Calculated properties

We ran DFT-PBEsol on a Cr_Fe center (next to 8 Fe) in D03 Fe₃Ge (1 in 24) (remark: doubtful: the cell isn't fully relaxed) and found that its density of states within about 0.4 eV of the Fermi level is 0.940 states/eV per atom, its spin polarisation near the Fermi level is 2.25 %, its net spin moment of the cell is 33.39 μB and its largest spin moment on one atom is 2.581 μB.
When VTaSi [Pnma, No. 62] is calculated with PET-OMat-S (machine-learned potential), the shear modulus (Hill average) is 122.2 GPa, the Young's modulus (Hill average) is 304.1 GPa, the Poisson's ratio (Hill average) is 0.244, the longitudinal speed of sound in a polycrystal is 6.074 km/s, the transverse speed of sound in a polycrystal is 3.536 km/s and the elastic Debye temperature is 476.6 K.
When a (110)-oriented Cu₃NiSc₄ surface [P4/mmm, No. 123] (9.0 Å film) is calculated with DFT-PBEsol, the density of states within about 0.2 eV of the Fermi level is 0.897 states/eV per atom.
We ran r2SCAN+rVV10 on a Ga_Si center in SiO₂ [R-3, No. 148] (1 in 12) and found that its net spin moment of the cell is 1 μB and its largest spin moment on one atom is 0.415 μB.
We ran r2SCAN+D3(BJ) on Bi₄Se₃SCl₄ [Pm, No. 6] and found that its density is 6.245 g/cm³, its mean distance to the nearest neighbour is 2.790 Å, its lattice constant a is 7.212 Å, its lattice constant b is 4.006 Å, its lattice constant c is 11.47 Å and its β of the conventional cell is 90.20 °.
We ran rMS-RPBEl on a neutral Va_Y center in Cu₃YO₄ [Pm-3n, No. 223] (32-atom cell) and found that its density of states within about 0.4 eV of the Fermi level is 0.439 states/eV per atom.
When Pb2HfRuO6 [I4/m] is calculated with BEEF-vdW, the density of states within about 0.4 eV of the Fermi level is 0.299 states/eV per atom, the spin polarisation near the Fermi level is -80.43 % and the largest spin moment on one atom is 1.383 μB.
When a (110)-oriented FeNaCs₂Cl₆ double perovskite surface (10.9 Å film) is calculated with r2SCAN+rVV10, the net magnetic moment is 0.50 μB per atom.
We ran hybrid DFT (HSE06) on the (010) surface of Ag3AuS2 [Ibam] (6.3 Å film) and found that its electron affinity is 2.83 eV.
When ZnCs₂Si [Cmcm, No. 63] is calculated with PET-MAD-S 1.6 (machine-learned potential) (remark: without LO-TO splitting), the highest zone-center phonon frequency is 352 cm⁻¹.
When a (001)-oriented Co₂Rh surface [P4/nmm, No. 129] (10.4 Å film) is calculated with DFT-PBEsol, the density of states within about 0.2 eV of the Fermi level is 1.496 states/eV per atom, the spin polarisation near the Fermi level is -37.48 % and the largest spin moment on one atom is 1.806 μB.
Experiment gives Ag3PO4 (cubic, P-43n) a formation enthalpy of -990 kJ/mol (298 K). We ran MACE-MPA-0 (machine-learned potential) on Ag₃PO₄ [R3c, No. 161] and found that its formation energy is -1.21 eV per atom.
When a (100)-oriented BiScS₃ surface [P2₁/m, No. 11] (12.2 Å film) is calculated with DFT-PBEsol, the surface energy is 0.55 J/m².
When Cu₃PtY₂La₂ [Pmm2, No. 25] is calculated with DFT-PBEsol, the volume is 22.6 Å³ per atom.
When AgYSTe [C2/m, No. 12] is calculated with MACE-MPA-0 (machine-learned potential), the volume is 26.2 Å³ per atom.
We ran MACE-MPA-0 (machine-learned potential) on a La_Y center in YCaBa₂Te₄ [P2/m, No. 10] (1 in 4) and found that its substitution energy is -0.49 eV.
When Ag₂Zn₁₀Cu₁₂Au₃ [C2, No. 5] (far pair) is calculated with hybrid DFT (HSE06) (remark: doubtful), the density of states within about 0.4 eV of the Fermi level is 0.255 states/eV per atom.
We ran DFT (r2SCAN) on a (10-10)-oriented Y₃MgN surface [R-3c, No. 167] (3.9 Å film) and found that its surface energy is 1.13 J/m².
We ran hybrid DFT (HSE06) on TiAuAl [I4mm] (remark: doubtful: it includes the strain energy of another functional's geometry) and found that its formation energy is -0.45 eV per atom.
When a (100) film of FePt2Ni8 (about 12 Å thick (on the ordered crystal's own axes), with Mn for the outermost Pt) is calculated with DFT (r2SCAN), the density of states within about 0.2 eV of the Fermi level is 0.905 states/eV per atom, the spin polarisation near the Fermi level is -63.38 % and the largest spin moment on one atom is 4.061 μB.
When a 2D sheet of MnTeMoO₆ [P2₁2₁2, No. 18] (2 layers) is calculated with rVV10 (remark: not the ground state), the electron affinity is 5.19 eV.
We ran DFT (r2SCAN) on a (101)-oriented Ga₃Zr₅ surface [I4/mcm, No. 140] (4.8 Å film) and found that its work function is 3.59 eV.
We ran DFT-PBEsol on a neutral O vacancy (site 6 of 6) in LiFeO3 [P1] (30-atom cell) (remark: not the ground state) and found that its net spin moment of the cell is 16 μB and its largest spin moment on one atom is 1.950 μB.
When the (110) surface of PbBrI [Pnma] (10.0 Å film) is calculated with DFT (LDA), the calculated smallest direct gap is 2.461 eV.
When a Pb_Tl center in TlSr₂SbO₆ [R-3, No. 148] (1 in 4) is calculated with hybrid DFT (HSE06), the calculated widest gap near the Fermi level is 1.853 eV and the calculated gap between filled and empty levels is 0.000 eV.
When a (10-10)-oriented Sc₈Te surface [P-62m, No. 189] (7.2 Å film) is calculated with hybrid DFT (HSE06), the work function is 3.41 eV.
When a (110)-oriented Ni₃Pt₂ surface [I4/mmm, No. 139] (3.8 Å film) is calculated with HSEsol (remark: doubtful: it includes the strain energy of another functional's geometry), the surface energy is 2.15 J/m².
We ran MS2 on a Cd_Ca center in HfCaN₂ [R-3m, No. 166] (1 in 16) (remark: doubtful: it includes the strain energy of another functional's geometry) and found that its substitution energy is 3.10 eV.
When a (001)-oriented Zn₅MnHf₆ surface [Immm, No. 71] (6.8 Å film) is calculated with DFT (r2SCAN), the density of states within about 0.2 eV of the Fermi level is 1.088 states/eV per atom.
We ran r2SCAN+SOC on a (11-20)-oriented RhSrBaGe surface [R3m, No. 160] (6.5 Å film) and found that its surface energy is 0.61 J/m².
We ran TM on a slab cut parallel to the (0001) plane of CuAg₃ (about 9 Å thick, with Zn for the outermost Ag) and found that its density of states within about 0.2 eV of the Fermi level is 0.390 states/eV per atom.
When a (10-10)-oriented GaNi₂La surface [P6₃/mmc, No. 194] (10.8 Å film) is calculated with DFT-PBEsol, the surface energy is 1.76 J/m².